formula & space group & case & functional & result \\
\hline
TiHfB$_{2}$ & Pmc2$_{1}$, #26 & - & r2SCAN meta-GGA & net magnetic moment 0.00 μB/atom \\
calcium digermanide (CaGe$_{2}$) & I4$_{1}$/amd, #141 & - & DFT (PBEsol) & volume 22.9 Å³/atom \\
Re$_{3}$BaN$_{6}$ & P$\bar{6}$2m, #189 & - & r2SCAN meta-GGA & net magnetic moment 0.00 μB/atom \\
Ra3SnO & Pm-3m & temperature: 300, bands: hse06, doping: 20 & Boltzmann transport at a constant relaxation time (r²SCAN's bands fitted to HSE06's, with spin-orbit coupling) & Seebeck coefficient with 10²⁰ holes per cm³ at 300 K from the bands alone 46 μV/K; conductivity mass with 10²⁰ holes per cm³ at 300 K 0.19 mₑ; complexity factor with 10²⁰ holes per cm³ at 300 K 2.4; peak power factor with holes at 300 K for 10 fs 8.3 μW/(cm K²); peak power factor with holes at 300 K for 10 fs along the best axis 8.3 μW/(cm K²); ratio of the best axis's peak power factor with holes at 300 K to the worst axis's at that doping 1.0 \\
GaHg$_{2}$CuTe$_{4}$ (010) & Pmn2$_{1}$, #31 & - & r²SCAN+rVV10 & ionization energy 4.81 eV \\
GaSrP & Pnma, #62 & - & r2SCAN meta-GGA & volume 25.6 Å³/atom \\
Be3As2 & P-1 & - & HSE06 hybrid DFT & computed least direct gap 1.58 eV \\
YSiBr5 & P21/m & - & r²SCAN with independent particles and HSE06's gap, at 589 nm & birefringence at 589 nm, if that lies below the direct gap 0.157; refractive index at 589 nm, if that lies below the direct gap 1.92 \\
Ba2NbVO6 & I4/mmm & - & r²SCAN+U & largest atomic moment 1.49 μB; magnetisation 0.00 T; lead of parallel spins over the best other order -35 meV per magnetic atom \\
calcite-type gallium borate & - & - & HSE06 hybrid DFT & computed least direct gap 6.24 eV; computed band gap with spin-orbit coupling 6.24 eV; density 4.98 g/cm³; energy above competing phases -8 meV/atom \\
orthorhombic VCaO$_{3}$ & Pnma, #62 & - & r²SCAN+U, with HSE06's ε∞ & highest vibration at Γ, with the longitudinal shift 833 cm⁻¹; largest principal refractive index 2.47 \\
SnPtS & P2$_{1}$3, #198 & - & HSE06 hybrid DFT & formation energy -0.68 eV/atom \\
Be$_{4}$ZnSe$_{5}$ & I$\bar{4}$m2, #119 & - & r2SCAN meta-GGA & electronic permittivity by r2SCAN 5.73 \\
NbRuB & Pmma & (201) surface & r2SCAN meta-GGA & surface energy 2.99 J/m2 \\
Be$_{9}$Co$_{2}$B & R3m, #160 & - & r²SCAN with the coupling to phonons & Sommerfeld coefficient γ in r2SCAN 6.50 mJ/(mol K²) \\
BaCuO$_{4}$ (011) & P$\bar{1}$, #2 & - & r²SCAN+U & surface energy 0.35 J/m2 \\